{"formula": "Pb5CdS6", "sg": "P-3m1", "case": "(10-10) face, d_slab = 7.1 Å", "xc": "r2SCAN meta-GGA", "calculated energy gap [eV]": 1.23}
{"formula": "NaBGeO4", "sg": "I-4", "case": "(100) face, d_slab = 9.6 Å", "xc": "mBEEF", "electron affinity (EA) [eV]": 4.28}
{"formula": "SnPtS3Se", "sg": "Cm", "case": "sheet, 2 layers", "xc": "rVV10", "remark": "doubtful", "electron affinity (EA) [eV]": 5.19}
{"formula": "Sr2In3", "sg": "Fdd2", "case": "(100) face, d_slab = 11.3 Å", "xc": "SOGGA", "remark": "doubtful: it includes the strain energy of another functional's geometry", "surface formation energy [J m⁻²]": 0.76}
{"formula": "Sc4NiCu2Ga", "sg": "R-3m", "case": "(11-20) surface, 6.8 Å film", "xc": "r2SCAN meta-GGA", "density of states N(E) averaged over approximately E_F ± 0.2 eV [states/eV per atom]": 0.769}
{"formula": "ZrV2N4", "sg": "Cmcm", "xc": "r²SCAN+D3(BJ)", "atomic volume [A^3/atom]": 9.6}
{"formula": "MgZn2S2Se", "sg": "Imm2", "case": "(010) face, d_slab = 11.8 Å", "xc": "HSEsol", "electron affinity (EA) [eV]": 3.48}
{"formula": "SnCd4SeTe4", "sg": "Fmmm", "xc": "PET-MAD-S 1.6 (machine-learned potential)", "atomic volume [A^3/atom]": 27.9}
{"formula": "Sr5CaO6", "sg": "C2/m", "xc": "HSE06 hybrid DFT", "calculated energy gap [eV]": 4.83}
{"formula": "MgSnCoF6", "sg": "P312", "case": "(11-20) face, d_slab = 10.6 Å", "xc": "DFT (PBEsol)", "remark": "doubtful: two programs disagree under PBEsol", "calculated energy gap [eV]": 0.42}
{"formula": "AgIn2PSe2", "sg": "I-4m2", "xc": "r²SCAN+SOC", "calculated energy gap [eV]": 0.29}
{"formula": "Sc3AgIn2", "sg": "P4/mmm", "case": "(110) surface, 9.5 Å film", "xc": "HISS", "remark": "doubtful", "density of states N(E) averaged over approximately E_F ± 0.2 eV [states/eV per atom]": 0.631}